When a (001) slab of K-Pt-Be compound KPt2Be2 (I4/mmm, tetragonal) is calculated with r2SCAN meta-GGA, the surface formation energy is 0.40 J/m2.
When a (1-10) slab of GaCuGeSiAs2P2 (P1, triclinic) is calculated with r2SCAN meta-GGA (remark: may be polar), the surface formation energy is 0.90 J/m2.
We ran r2SCAN+rVV10 on a (110) slab of spinel In2CdSe4 (Fd-3m, cubic) and found that its surface formation energy is 0.59 J/m2.
When a (110) slab of Sc-Ti-Ru compound ScTi2Ru3 (P4/mmm, tetragonal) is calculated with r2SCAN meta-GGA, the surface formation energy is 2.56 J/m2.
We ran r2SCAN meta-GGA on a (01-15) slab of rubidium platinum sulfide Rb10Pt9S14 (R3m, rhombohedral) (remark: perhaps lowered by a distortion) and found that its surface formation energy is 0.29 J/m2.
We ran r2SCAN+rVV10 on a (112) slab of titanium copper germanide TiCuGe (Pnma, orthorhombic) and found that its surface formation energy is 1.93 J/m2.
When a (101) slab of zirconium molybdenum carbide Zr2Mo2C3 (C2/m, monoclinic) is calculated with r2SCAN meta-GGA, the surface formation energy is 2.22 J/m2.
When a (211) slab of ordered In0.25Al0.75As (I-42m, tetragonal) is calculated with r2SCAN+rVV10, the surface formation energy is 1.06 J/m2.
When a (101) slab of AlMn2B2 MAB phase is calculated with GGA-PBEsol, the surface formation energy is 2.67 J/m2.
When the (211) surface of Co7Ni8Ga (P4/mmm) is calculated with r2SCAN meta-GGA, the surface formation energy is 2.39 J/m2.
We ran r2SCAN meta-GGA on the (110) surface of TaW2B (Pmmn) and found that its surface formation energy is 3.46 J/m2.
When a (11-20) slab of Zr-Ni-Be compound ZrNi2Be3 (P6/mmm, hexagonal) is calculated with r2SCAN+rVV10, the surface formation energy is 2.73 J/m2.